Calculated properties

compound  symmetry  case  functional  remark  density of states within about 0.4 eV of the Fermi level [states/eV per atom]
Sc4IrCo2  R-3m, #166  neutral Co_Ir, 28-atom cell  DFT (r2SCAN)  -  0.645
TaWS2Se2  R3m, #160  Te_Se (next to 3 W), 1 in 8  DFT (LDA)  doubtful: the average over energy may be far from the value at the Fermi level itself, and can even change the other way  0.365